Computed values

| Crystal | Symmetry | Case | Theory | Result |
|---|---|---|---|---|
| MgSnF6 | R-3 | at 600 K | r2SCAN | size of cubic forces relative to harmonic forces in per cent for classical thermal motion 27; four-phonon percentage of the total scattering rate of heat-carrying phonons 21; coherence contribution to lattice thermal conductivity in percent 16 |
| BeP2O6 | P21/c | at 300 K | r2SCAN | phonon thermal conductivity along the a axis 3.3 W/m-K; lattice thermal conductivity along [010] 3.5 W/m-K; lattice thermal conductivity κ_l in the c direction 4.9 W/m-K |
| orthorhombic Sr4MgSi2N6 | Fddd, orthorhombic | electron transport | r²SCAN + SOC | absolute Seebeck coefficient S(T = 900 K) at doping level N = 1e+18 cm⁻³ -553 μV/K; absolute Seebeck coefficient S(T = 900 K) at doping level N = 1e+19 cm⁻³ -358 μV/K; absolute Seebeck coefficient S(T = 900 K) at doping level N = 1e+20 cm⁻³ -192 μV/K; absolute Seebeck coefficient S(T = 900 K) at doping level N = 1e+21 cm⁻³ -92 μV/K |
| Ca2BN2F | Pnma | holes | HSE06 + SOC | maximum power factor divided by relaxation time at 300 K 4.7 ×10¹⁰ W/(m K² s); maximum power factor divided by relaxation time at 600 K 11 ×10¹⁰ W/(m K² s); maximum power factor divided by relaxation time at 900 K 16 ×10¹⁰ W/(m K² s) |